Q: What does r2SCAN+rVV10 give for Ti2NbPd8 in C2/m (remark: doubtful: it includes the strain energy of another functional's geometry)?
A: The formation energy per atom is -0.54 eV/atom.

Q: What does PBEsol+D3(BJ) give for CaMgSe2 in Amm2 (remark: doubtful: it includes the strain energy of another functional's geometry)?
A: The formation energy per atom is -1.50 eV/atom.

Q: What does PET-MAD-S 1.6 (machine-learned potential) give for Ag2Ga3Y2 in C2/m?
A: The formation energy per atom is -0.51 eV/atom.

Task: estimate the r2SCAN meta-GGA result for Au8Al in C2/m.
Answer: formation energy per atom -0.10 eV/atom

Q: What does GGA-PBEsol give for InPS3Se in P1?
A: The formation energy per atom is -0.36 eV/atom.

Q: What does HSE06 hybrid DFT give for Ge3Sc4 in I-43d?
A: The formation energy per atom is -0.95 eV/atom.

Task: estimate the HSE06 hybrid DFT result for Ag3Zr2 in I4/mmm (remark: doubtful: it includes the strain energy of another functional's geometry).
Answer: formation energy per atom -0.07 eV/atom

Q: What does r2SCAN meta-GGA give for BaMgSeSO8 in R3?
A: The formation energy per atom is -2.03 eV/atom.

Q: What does r2SCAN meta-GGA give for scandium dioxide in C2/m?
A: The formation energy per atom is -3.15 eV/atom.

Q: What does PET-MAD-S 1.6 (machine-learned potential) give for B3CCa4Ru4 in I4mm?
A: The formation energy per atom is -0.30 eV/atom.

Q: What does HSE06 hybrid DFT give for Cs2H4Pd in I4/mmm?
A: The formation energy per atom is -0.36 eV/atom.

Q: What does rVV10 give for Ge2PtS2Te2 in C2/m?
A: The formation energy per atom is -0.30 eV/atom.

Q: What does DFT-LDA give for Ir5Mo2Pt in Amm2?
A: The formation energy per atom is -0.33 eV/atom.

Q: What does r2SCAN meta-GGA give for BaZnGa in Pnma?
A: The formation energy per atom is -0.36 eV/atom.

Task: estimate the SevenNet-0+D3(BJ) (machine-learned potential) result for a sheet of BaSbSe2F in P21/c (1 layer).
Answer: formation energy per atom -1.71 eV/atom

Task: estimate the r2SCAN meta-GGA result for Ge2Rh5Si in Pbam.
Answer: formation energy per atom -0.59 eV/atom

Task: estimate the GGA-PBEsol result for SrSc2S4 in Cmcm.
Answer: formation energy per atom -2.07 eV/atom

Task: estimate the GGA-PBEsol result for AlCaLaS4 in P21/m.
Answer: formation energy per atom -1.78 eV/atom

Q: What does r2SCAN meta-GGA give for Mg8SiGe3 in Pm-3m?
A: The formation energy per atom is -0.31 eV/atom.

Task: estimate the GGA-PBEsol result for AlCa2O6Ta in P21/c.
Answer: formation energy per atom -3.17 eV/atom

Q: What does DFT-LDA give for AlInSe3 in Cc (remark: doubtful: it includes the strain energy of another functional's geometry)?
A: The formation energy per atom is -0.64 eV/atom.

Task: estimate the GGA-PBEsol result for Au8Ga2Sb in C2/m.
Answer: formation energy per atom -0.06 eV/atom

Q: What does r2SCAN+rVV10+SOC give for scandium(III) telluride in Fddd (remark: doubtful: it includes the strain energy of another functional's geometry)?
A: The formation energy per atom is -1.45 eV/atom.

Q: What does HSE06 hybrid DFT give for BaPbCa2SbBiS in I4mm?
A: The formation energy per atom is -1.11 eV/atom.